hafnium metal (Hf) (P6_3/mmc), Al_Hf by r2SCAN (remark: not checked against measurements) -> E_sol(Al) vs. bulk Al -0.67 eV